Calculated properties

compound, space group, case, theory, formation energy from the elements [eV/atom], expt.
PdNa3C2, No. 162, -, r2SCAN meta-GGA, 0.01, -
NiAs-type baria, No. 194, -, r2SCAN meta-GGA, -2.64, "BaO (Fm-3m): formation enthalpy -133.5 kcal/mol, or -2.895 eV/atom (298 K)"
Swarts reagent, No. 62, -, HSE06+D3, -2.35, "SbF3 (orthorhombic, Ama2): formation enthalpy -915.5 kJ/mol, or -2.372 eV/atom (298 K)"
PbPdC2O6, No. 2, -, r2SCAN meta-GGA, -1.21, -
ZnMgO2, No. 141, -, HSE06 hybrid DFT, -2.11, -
W4KO8, No. 87, -, r2SCAN meta-GGA, -2.00, -
inverse spinel magnesium thioindate, No. 74, -, HSE06 hybrid DFT, -0.96, -
NbNaTeS, No. 164, -, r2SCAN meta-GGA, -1.03, -
indium oxide iodide, No. 59, -, optB86b-vdW, -1.14, -
alpha-Fe2O3, R-3c, -, r2SCAN meta-GGA, -1.69, "formation enthalpy -824.2 kJ/mol (haematite, 298.15 K)"
Cu16Si11O24, No. 81, -, r2SCAN meta-GGA, -1.92, -
Cu2Nb3Li21Te4, No. 129, non-spin-polarized, r2SCAN meta-GGA, -0.44, -